{"formula": "tetragonal InPd2Pu2", "sg": "P4/mbm", "xc": "SOGGA", "remark": "not the ground state", "electronic density of states near the Fermi level (within about 0.2 eV) [states/eV per atom]": 3.435, "degree of spin polarisation around E_F [%]": 82.03, "highest spin magnetic moment among all atomic sites [μ_B]": 5.134}